orthorhombic YAu (space group Cmcm) by r²SCAN -> intrinsic resistivity at 300 K 29.5 μΩ·cm
tetragonal LuGe$_2$TaO$_8$ (space group I$\bar{4}$) by PET-MAD-S 1.6 (machine-learned potential) (remark: without LO-TO splitting) -> maximum zone-center phonon frequency (no LO-TO splitting) 798 1/cm
orthorhombic HfTa$_2$W$_3$ (space group Cmm2) by GGA-PBEsol -> formation energy per atom 0.05 eV atom⁻¹
Ba2LaNbO6 (space group C2/m) by r²SCAN+D3(BJ) -> calculated bandgap 3.61 eV